First-principles data

With DD-PBE0 on HSE06 geometries, we obtain for W on C's site in C in Fd-3m (charge +1, spin 1/2, about D2d symmetry, nucleus: C with 4 C at 1.52 to 1.54 Å, 5.06 Å from the atom with the most spin, mean of 8 alike) an isotropic ¹³C hyperfine coupling a of 1.43 MHz, an axial ¹³C hyperfine coupling b (A∥ = a + 2b) of 0.17 MHz and a net spin on the atom (in its Voronoi cell) of 0.001 electrons.